Calculated properties

Compound  Symmetry  Case  Method  Result
Ba2NbO6V  #123  +1.5% [001] uniaxial strain, lateral dimensions fixed  PBEsol  mean NN distance 2.161 angstrom; minimum distance from V to its nearest neighbors 2.009 angstrom; maximum first-shell V–neighbour separation r_max 2.069 angstrom
BaPd2Sb2  P4/mmm  on the lattice of BaPd2As2  PBEsol  mean NN distance 2.759 angstrom; Sb-site bond length averaged over the 6 nearest neighbours 2.682 angstrom
cubic LaO3Sc  -  at the lattice parameters of ScInO3  PBEsol  mean NN distance 2.172 angstrom; La-site bond length averaged over the 12 nearest neighbours 2.836 angstrom
C8CoMnTa6  #12  +2% (100) biaxial strain, out-of-plane dimension fixed  PBEsol  mean NN distance 1.894 angstrom; minimum distance from Co to its nearest neighbors 2.091 angstrom; maximum first-shell Co–neighbour separation r_max 2.091 angstrom
C (carbon)  -  nanosheet, under an in-plane biaxial strain of +3.2%  PBEsol  mean NN distance 1.467 angstrom; height difference Δz between the highest and lowest atoms 0.000 angstrom; minimum distance from C to its nearest neighbors 1.467 angstrom; maximum first-shell C–neighbour separation r_max 1.467 angstrom
Sn2ZrSiO6  Amm2  on the lattice of Ge2ZrSiO6  r2SCAN  mean NN distance 1.868 angstrom; Sn-site bond length averaged over the 5 nearest neighbours 2.363 angstrom
BaHf2O6Sr  #225  +1.6% (110) biaxial strain, out-of-plane dimension fixed  PBEsol  mean NN distance 2.251 angstrom; minimum distance from O to its nearest neighbors 2.080 angstrom; maximum first-shell O–neighbour separation r_max 2.096 angstrom
Si3Sn  #156  at the lattice parameters of GeSi3  PBEsol  mean NN distance 2.325 angstrom; Sn-site bond length averaged over the 4 nearest neighbours 2.452 angstrom